DFT results

At the LAK on r²SCAN geometries level, an In atom (bonded to 6 O; 2.63 Å from the defect) at interstitial H (charge +1; as a hydroxyl; nearest metals In at 2.5 Å, In at 2.6 Å, Ga at 2.6 Å, In at 2.6 Å and In at 2.7 Å) in amorphous In-Ga oxide (In:Ga = 2:1) (remark: such values missed their lab check, which had only other elements; a learned potential made the glass) shows a C_Q(¹¹⁵In) of -131 MHz.
According to rev-vdW-DF2//r²SCAN+rVV10, the reaction O-ZnEt* + O → O-Zn(CH2CH2)* + OH (hydrogen abstraction by a radical; following O-H* + ZnEt2 → O-ZnEt* + C2H6; the grafted Zn is bonded to one O and one OH of the surface) on hydroxylated wurtzite ZnO(0001), OH_br density = 5.6 nm⁻² (br = bridging) (periodic surface cell, 1.08 nm²) (remark: not checked against measurements; charge probably enters the slab's conduction band, so it's sensitive to the k-mesh and method; the polar slab has an unscreened field) has an energy of reaction between isolated reactants and isolated products of -0.95 eV and a reaction energy ΔE, separated reactants → separated products, at the most favorable site found of -1.10 eV.
At the scalar-relativistic PBE0 level, an isolated neutral He–Ba atom pair (state: lowest found, energy reference: free atoms) (remark: not checked against measurements) shows a potential energy of interaction with the atoms 2.4 Å apart of 0.459 eV, a potential energy of interaction with the atoms 2.6 Å apart of 0.329 eV, a potential energy of interaction with the atoms 2.8 Å apart of 0.248 eV, a potential energy of interaction with the atoms 3 Å apart of 0.187 eV, a potential energy of interaction with the atoms 3.25 Å apart of 0.129 eV and a potential energy of interaction with the atoms 3.5 Å apart of 0.085 eV.
At the rev-vdW-DF2 level, a single Sb-for-Ni substitution 0.7 Å under the terminating Si plane of NiSi2(111) (Sb moves off-site on relaxation) (remark: this method missed its lab check on pure metals; reference state: metastable, as a structure with a displaced host atom lies lower) shows a segregation energy E_seg with respect to the same type of site at a depth of 3.8 Å (negative if this site is favoured) of -3.98 eV.